According to PBEsol ΔSCF on r²SCAN+rVV10 geometries, a surface Hf atom (bonded to 7 O; 1.9 Å below the adsorbate-free surface's top heavy atom) beside reacted F2 (split into 2 × F (on Hf)) on hydroxylated (-111) surface of monoclinic HfO2 with 2.3 terminal and 2.3 bridging OH groups per nm² (coverage 0.76 × 10¹⁴ cm⁻²) (remark: its lab check passed, but had no case like this; other products may be lower; less sure for a transition metal in a compound) has a hafnium 4f7/2 core-electron binding energy shift (ΔCEBE) from the same level in the substrate of 0.25 eV.